PBE+U predicts that a neutral H interstitial defect (H<sub>i</sub>) in tetragonal BTO (No. 99) (calculated in a cell of 40 atoms) has a net spin moment of the cell of 1 μB and a largest spin moment on one atom of 0.392 μB.

PBEsol predicts that neutral Se on the Pb site (Se<sub>Pb</sub>) in rock-salt lead(II) selenide (calculated in a cell of 32 atoms) (remark: doubtful) has a net spin moment of the cell of 0.000 μB.